| crystal | symmetry | method | result |
|---|---|---|---|
| Cs2Hf4N9Ta2 | C2/m, no. 12 | r²SCAN+rVV10 | rigidity modulus 56 GPa; elastic modulus (E) 145 GPa |
| BaO3Re | Pm-3m, no. 221 | r²SCAN | max. atomic moment 1.18 Bohr magnetons; magnetization 0.00 T; E(lowest non-FM order) − E(FM) -406 meV per magnetic atom |
| CuRbTe | P6_3/mmc, no. 194 | the study of doping limits (r²SCAN+rVV10, against HSE06's band edges) | EF − EV at the p-type doping limit -1.06 eV; n-type dopability limit below the conduction-band minimum (CBM) 1.10 eV |
| Co6NbSn3 | P6_3/m, no. 176 | r²SCAN | rigidity modulus 23 GPa; elastic modulus (E) 64 GPa |